First-principles data

According to ωB97X-D3(BJ), the gas-phase reaction MoOCl4 + SiF(OH)(OSiH3)2 → MoO(OSiF(OSiH3)2)Cl3 + HCl (second reactant: a molecular model of a silanol beside a fluoride; surface modeled: silica) has a Mo–Cl interatomic distance for the bond that reacts in the first reactant of 2.27 Å, a Mo-Cl Mayer BO (reacting bond, reactant 1) of 1.09, a Mo Hirshfeld charge (first reactant) of 0.82 e, an internuclear distance of the reacting H–O bond in the second reactant of 0.96 Å and a BO_Mayer(H–O) of the reacting bond in reactant 2 of 0.93. According to LAK on r²SCAN geometries, an O atom (bonded to 3 In and 1 Zn; 2.80 Å from the defect) at interstitial H (charge +1; as a hydroxyl; nearest metals Ga at 2.4 Å, In at 2.4 Å, Zn at 2.5 Å, Ga at 2.6 Å and Ga at 2.9 Å) in amorphous In-Ga-Zn oxide (In:Ga:Zn = 2:3:1) (remark: such values missed their lab check; a learned potential made the glass) has a ¹⁷O quadrupolar coupling constant C_Q of 1.98 MHz. According to ωB97M-V/SMD//B3LYP-D4, Ge-Si bond breaking by HF2⁻(aq) in SiGe modeled as a GeH(SiH3)F-SiH3 cluster (with 3 extra explicit water molecules and 1 M etchant, via an associative route) (remark: this method missed its lab check; no saddle was found, so a constrained structure stands in for it) has an electronic energy of the second transition state (Ge–Si bond breaking) with respect to the isolated reactants of 94.5 kJ/mol. At the r²SCAN+rVV10 level, the etch step *InF2 + HF(g) → *InF2-F + H (on 1 O) (HF splitting its H-F bond) on fluorine-modified bixbyite In2O3(111) with bridging fluorine at an areal density of 3.4 atoms/nm² (1.78 nm² surface cell) shows a vacuum-aligned HOMO level of the starting slab of -7.26 eV, a slab LUMO energy vs. vacuum before the reaction step of -5.52 eV and a change in outward dipole moment per cell from the initial surface to the adsorbed products of -0.20 e Å. According to LAK on r²SCAN geometries, a Ga atom (bonded to 5 O; 3.77 Å from the defect) at interstitial H (charge -1; as a hydroxyl; nearest metals Ga at 2.0 Å, Ga at 2.5 Å, Ga at 2.5 Å, Ga at 3.1 Å and Ga at 3.7 Å) in Ga2O3 with an amorphous structure (remark: such values missed their lab check; a learned potential made the glass; metals trap two of the electrons, and in HSE06 such forms are almost never as stable as charge +1; the sign means little, as η is near 1) has a ⁷¹Ga NMR quadrupolar coupling parameter C_Q of -17.9 MHz. According to PBE0-D3(BJ), gaseous PI3 has a dipole moment of 0.01 D, an energy of the highest-lying occupied molecular orbital of -7.34 eV, a calculated H-L gap of 4.47 eV, a ZPE of 7.6 kJ/mol, an entropy at 298 K and standard pressure of 368 J/(mol K) and a harmonic vibrational frequency of the most intense IR band of 345 cm⁻¹. According to RPBE//r²SCAN+rVV10, the etch step *W + *O → WO(g) (the W is an adatom, and takes O from the terrace) on W(110) bearing 0.9 terrace O per nm² (1.13 nm² surface cell) (remark: not checked against measurements; a higher saddle may lie on the way) has a ΔE‡ of 1.33 eV and a reverse activation barrier relative to the adsorbed products of 0.52 eV. According to r²SCAN+rVV10 on r²SCAN geometries, an extra Cu atom in PSG with P:Si = 1:8 (q = +1 e, Fermi level in mid-gap, arithmetic mean over the global-minimum sites of the cells) (remark: not checked against measurements; the glass is a bond-switching model) has an insertion energy relative to bulk Cu of 1.47 eV and a solution energy (atomic Cu reference) of -2.66 eV.